- amorphous In-Ga-Zn oxide (In:Ga:Zn = 1:3:2), O atom (bonded to 2 Ga and 1 Zn; to 1 In, 2 Ga and 1 Zn without the defect; 3.66 Å from the defect) at an O vacancy holding one H (charge -1; as H on metal; the missing O was bonded to 2 In, 1 Ga and 1 Zn; nearest metals Ga at 2.1 Å, In at 2.2 Å, Zn at 2.2 Å, In at 2.4 Å and Zn at 3.2 Å): HSE06 on r²SCAN geometries (remark: such values missed their lab check; a learned potential made the glass; it may ionize in a larger cell; metals trap two of the electrons, and in HSE06 such forms are almost never as stable as charge +1) ¹⁷O QCC (C_Q) 4.63 MHz
- AlN(10-10) slab with a single H adsorbed on every top-layer N and a single NH2 on every top-layer Al, band of the rock of CH3 bonded to N (mixed with the antisymmetric N-C stretch of CH3 bonded to N; the 3rd highest in wavenumber of 3 such; 6 modes per cell) at the reacting site after the step N-H* + Hf(NMe2)4 → N-Hf(NMe2)3* + HNMe2, simulation cell of 0.9 nm²: DFT (PBEsol) (remark: not checked against measurements; the product may have lower forms; rough, from few k-points) I_IR per cell (in-plane, x + y) 6.0 km/mol
- bare rutile TiO2(110), ordered monolayer of the thiol C10H5F17S (R-SH → RS* + H*, R = 1H,1H,2H,2H-perfluorodecyl, H* on a surface anion), 2.61 molecules per nm², 1 per cell: optB88-vdW on rev-vdW-DF2 geometries (remark: not checked against measurements; sensitive to the slab's thickness) average reaction energy per adsorbate (uncoated surface and gas as reference, negative = favourable) -2.02 eV
- Sn-doped Σ9 (221)[1-10] symmetric tilt grain boundary in fcc Rh, replacing Rh, 1.15 solute atoms per nm²: r2SCAN meta-GGA d_min(Sn-Rh) 2.67 Å, Bader charge on the tin solute 0.84 e, normal expansion relative to the clean grain boundary 0.05 Å
- aqueous cleavage of the Si-Sb bond of SiH2(OH)-SbH2 (a cluster model of antimony-doped silicon) by HF with H3O⁺, 3 extra explicit H2O, [preassociated etchant] = 1 M, associative mechanism: r²SCAN-D4/SMD//B3LYP-D4 (remark: this method missed its lab check; the change with temperature is unreliable) log10 of the pseudo-first-order Eyring rate constant per bond in s⁻¹ at 80 °C and 1 mol/L preassociated etchant -0.1
- bare rutile GeO2(110), etch step CF3I(g) → CF3 (on 1 O) + I (on 1 Ge) (CF3I breaking its C-I bond), 1.07 nm² cell: r²SCAN+rVV10 (remark: sensitive to the slab's thickness) highest occupied level of the slab relative to the vacuum level before reaction -8.29 eV, slab LUMO energy vs. vacuum before the reaction step -6.03 eV, Δμ_z per cell (TS − initial surface, z pointing out of the surface) 0.66 e Å
- Ru in Fm-3m, hydrostatic tensile loading: DFT (PBEsol) (remark: not checked against measurements; in r2SCAN an instability sets in before the peak) ideal strength under isotropic triaxial tension (first maximum of the Cauchy stress) 50.3 GPa, nominal mean linear strain at the stress peak 14 %
- formation of RuH(SiH3)(tmm)(CO)2 from Ru(tmm)(CO)2 and SiH4 via gas-phase oxidative addition, tmm: trimethylenemethane: ωB97M-V//ωB97X-D3(BJ) (remark: this method missed its lab check on transition metals' reaction enthalpies; a species has a lower, rearranged form; the bond is only partly broken in the product) molar reaction enthalpy Δ_rH at T = 298 K -112.2 kJ/mol, ΔG_r at 1 bar and 100 °C -57.4 kJ/mol, ΔG_r at 1 bar and 200 °C -42.4 kJ/mol, ΔG_r at 1 bar and 300 °C -27.7 kJ/mol, ΔG_r at 1 bar and 400 °C -13.0 kJ/mol
- gas-phase reaction between HfI4 and GeH3 yielding HfI3 and GeH3I by abstraction: CCSD(T)//ωB97X-D3(BJ) (remark: the same calculation in ωB97M-V missed its lab check on transition metals' reaction enthalpies; strong spin-orbit coupling is left out) molar reaction enthalpy Δ_rH at T = 298 K 73.5 kJ/mol
- hydroxylated hexagonal La2O3(0001), with 10.0 OH per nm², O atom (in C7H12NOZr; bonded to H and Zr; accepting 2 H bonds from O) of the adsorbed product of the step O-Zr(C5H5)(NMe2)2* + H2O → O-Zr(C5H5)(NMe2)(OH)* + HNMe2 (earlier: ZrCp(NMe2)3 binds at O-H and loses NMe2 as HNMe2), coverage 0.83 per nm²: r²SCAN ΔSCF on r²SCAN+rVV10 geometries (remark: its lab check passed, but had no case like this; one of several forms of this termination; the surface is metastable, as it has a lower form; the substrate's O line converged slowly; the product may have lower forms) initial-state contribution to the substrate-referenced oxygen 1s binding-energy shift 1.12 eV
- dissociation of adsorbed Ir(cyclo[CCH2CH2CHCHCH2CH2CH]) into Ir* and cyclo[CCH2CH2CHCHCH2CH2CH]* on Ir(100): rev-vdW-DF2 (remark: this method puts whole depositions too far uphill) ΔE of reaction with adsorbates at infinite separation 0.47 eV
- heavily doped SiGe (F-43m) with 1.56% substitution of Si by S ([S] = 3.7×10²⁰ cm⁻³), periodically doped ordered alloy, neutral dopants in the -43m-symmetric configuration, cell held at the pristine r2SCAN size and shape, no spin-orbit interaction: TASK on r²SCAN geometries (remark: not checked against measurements; another form is close in energy, and other methods may prefer it; its carriers are neither clearly free nor bound) conduction band velocity normalized to the undoped band's at the level one electron per dopant would reach (corrected for the dopant array's band folding) 0.94, conduction-band unfolding weight at the nominal Fermi energy for one electron per impurity 71 %, fraction of conduction-band weight on sulfur at the level one electron per dopant would fill to 4.8 %, contribution of the replaced host atom to the conduction band before doping, at the Fermi level for one electron per dopant 0.7 %
- H-transfer step from adsorbed CH3C(CH2)CH3 to the Ni(111) surface, CH3C(CH2)CH3* → CH3C(CH)CH3* + H*: optB88-vdW//rev-vdW-DF2 (remark: the same calculation in rev-vdW-DF2 missed its lab check) reaction barrier measured from the adsorbed reactant 0.64 eV, E_TS − E(gas-phase reactant) -0.41 eV
- aqueous-phase Si-N cleavage by HF + HCl in Si(NHSiH3)2(OH)-NHSiH3 (SiN cluster model), 3 extra explicit H2O, [preassociated etchant] = 1 M, associative mechanism: LC-ωPBE-D3(BJ)/SMD//B3LYP-D4 (remark: this method missed its lab check) ΔG of the second intermediate vs. separated reactants (adduct, 25 °C) -9.8 kJ/mol, free energy of adduct intermediate IM3 with respect to the isolated reactants at 25 °C -32.9 kJ/mol
- interstitial H in amorphous Sn-Zn oxide (Sn:Zn = 1:2), 154-atom sample no. 3, Fermi level at the conduction band minimum, against ½H2: HISS (remark: a learned potential made the glass; not checked against measurements; includes a lasting rearrangement of the glass) defect formation energy at the lowest-energy site (q = -1, OH beside two trapped electrons) -1.13 eV
- bare Pt(111), O atom (bonded to H and C, and to Pt of the surface) of intact adsorbed iPrOH, coverage 0.94 per nm²: r²SCAN ΔSCF on r²SCAN+rVV10 geometries (remark: not checked against measurements) core-level O 1s binding-energy shift (relative to O bonded to H and C in gaseous iPrOH, after adding the adsorbate-free surface's work function) -0.60 eV, initial-state part of the O 1s shift (relative to O bonded to H and C in gaseous iPrOH, after adding the adsorbate-free surface's work function) 2.74 eV, final-state (screening) part of the O 1s shift (relative to O bonded to H and C in gaseous iPrOH, after adding the adsorbate-free surface's work function) -3.34 eV